| Crystal | Space group | Case | Functional | Remark | Result |
|---|---|---|---|---|---|
| Ge4Bi3InTe10 | Pm | - | DFT-LDA | - | electronic DOS in a window of about ±0.4 eV centered on the Fermi energy 0.236 states/eV per atom |
| Sn6CuAu2Ni3 | P-3m1 | neutral copper antisite on the tin site (CuSn) (site 2 of 3), 36-site supercell, all Δμ = 0 relative to the elemental phases | r2SCAN+rVV10 | doubtful | formation energy E_f 1.36 eV |
| Ga2SiSe | I-42d | - | MS-PBEl | - | enthalpy of formation -0.19 eV atom⁻¹ |
| LaAcK2S4 | P2/m | zirconium-for-lanthanum substitution (ZrLa), 1 out of 4 | DFT-LDA | doubtful: the moment doesn't fit the electron count, so bands are partly filled on this k-mesh | calculated maximum gap around the Fermi energy 2.235 eV; calculated energy separation between the highest filled and lowest empty states 0.000 eV |
| Pt4Sc2PrLaGe4 | C2/m | - | SOGGA11 | - | electronic DOS in a window of about ±0.4 eV centered on the Fermi energy 0.755 states/eV per atom; degree of spin polarisation around EF 46.30 %; maximum local spin moment 1.915 μB |
| Bi2Na3K3 | P3m1 | (11-20) facet, 14.1 Å slab | GGA-PBEsol | - | electron affinity (EA) 2.70 eV |
| Ag4BiSb | F-43m | neutral N interstitial, 24-atom cell | DFT-LDA | - | electronic DOS in a window of about ±0.4 eV centered on the Fermi energy 0.345 states/eV per atom |
| CuNiZrSi2 | I-4m2 | - | r2SCAN meta-GGA | - | unit-cell edge length a 3.740 angstrom; length of lattice vector c 9.912 angstrom |